First-principles data

Calculations on Br$_{3}$Cl$_{3}$KNa$_{2}$Y (space group #1) with SCAN (remark: doubtful: it includes the strain energy of another functional's geometry) yield a mixing energy relative to KNa$_{2}$YCl$_{6}$ and KNa$_{2}$YBr$_{6}$ in the R3 structure of 1.841 meV per atom. With r²SCAN, we obtain for Br$_{5}$ClKNa$_{2}$Y (space group #1) a mixing energy relative to KNa$_{2}$YCl$_{6}$ and KNa$_{2}$YBr$_{6}$ in the R3 structure of -1.577 meV per atom.